Computed values

hydroxylated monoclinic HfO2(-111), with 2.3 terminal OH and 2.3 bridging OH per nm², surface O atom (bonded to 3 Hf, and to Zr of the adsorbate; 1.1 Å below the adsorbate-free surface's top heavy atom) beside the adsorbed product of the step O-H* + ZrCp(NMe2)3 → O-Zr(C5H5)(NMe2)2* + HNMe2, coverage 0.76 per nm² by PBEsol ΔSCF on r2SCAN+rVV10 geometries (remark: its lab check passed, but had no case like this; the product may have lower forms) => core-level O 1s binding energy (from the vacuum level of the adsorbate-free surface, calibrated to one measured line) 535.26 eV, core-level O 1s binding-energy shift (relative to the substrate's own line) -0.09 eV
α-cristobalite SiO2(101) with 4.9 Q³ silanols/nm², C atom (in a molecule with no bond to the surface; bonded to 2 H and 2 C; one of 2 alike) of intact adsorbed trimethyl(pyrrolidino)silane, θ = 0.61 nm⁻² by HSE06 ΔSCF on r2SCAN+rVV10 geometries (remark: not checked against measurements) => core-level C 1s binding-energy shift (relative to C bonded to 2 H and 2 C in gaseous SiMe3(NC4H8)) -0.02 eV